First-principles data

Task: estimate the r2SCAN+rVV10 result for Cu<sub>2</sub>ZnGaSi<sub>2</sub>P<sub>3</sub>S<sub>3</sub> (space group P3<sub>1</sub>, #144).
Answer: enthalpy of formation -0.53 eV/atom

Q: What does DFT-r2SCAN give for RbHg3Cd3GeAs3S12 (space group R3)?
A: The enthalpy of formation is -0.46 eV/atom.

Q: What does r2SCAN+rVV10 give for CsIn<sub>5</sub>(TeO<sub>3</sub>)<sub>4</sub>Br<sub>8</sub> (space group P1, #1)?
A: The enthalpy of formation is -1.35 eV/atom.

Task: estimate the DFT-r2SCAN result for CoNi2Cu (space group R-3m).
Answer: enthalpy of formation 0.03 eV/atom

Q: What does DFT-r2SCAN give for PdSi<sub>2</sub> (space group Fm-3m, #225)?
A: The enthalpy of formation is -0.14 eV/atom.

Task: estimate the DFT-r2SCAN result for GeO2 (space group I41/amd).
Answer: enthalpy of formation -1.74 eV/atom
Measurements on GeO2 (hexagonal, P3121) find a formation enthalpy of -558.35 kJ/mol (298 K).

Q: What does r2SCANh give for NaCa<sub>2</sub>BiTi<sub>4</sub>O<sub>12</sub> (space group Pm, #6)?
A: The enthalpy of formation is -3.06 eV/atom.

Task: estimate the DFT-r2SCAN result for Li<sub>2</sub>SnS<sub>2</sub> (space group P-3m1, #164).
Answer: enthalpy of formation -1.02 eV/atom